compound, case, functional, remark, result
vacant N site near the interface of Si3N4 on both polar faces of Al0.25Ga0.75N, "2.3 Å into the amorphous Si3N4 from interface 2, the N face, (000-1), of Al0.25Ga0.75N against Si3N4, at a site bonded to 3 Si", DFT-HSE06, one site in one model; one charge is only metastable; the defect moves or rebonds away from this site; not converged with the cell's size; this method missed its lab check, transition level above valence band of Al0.25Ga0.75N (-1/-2) 5.51 eV; transition level below conduction band of Al0.25Ga0.75N (-1/-2) -1.79 eV; transition level above valence band of amorphous Si3N4 (-1/-2) 4.92 eV; transition level below conduction band of amorphous Si3N4 (-1/-2) -0.48 eV; transition level above valence band of Al0.25Ga0.75N (-1/-3) 4.78 eV; transition level below conduction band of Al0.25Ga0.75N (-1/-3) -1.06 eV
V_N near the Al2O3/Al0.25Ga0.75N(0001) interface, "6.1 Å into the Al0.25Ga0.75N from interface 2, the N face, (000-1), of Al0.25Ga0.75N against Al2O3, at a site bonded to 1 Al + 3 Ga", HISS, one site in one model; the same calculation in HSE06 missed its lab check, transition level above valence band of Al0.25Ga0.75N (+3/+1) 0.99 eV; transition level above valence band of Al0.25Ga0.75N (+1/0) 3.84 eV; transition level above valence band of Al0.25Ga0.75N (0/-1) 4.08 eV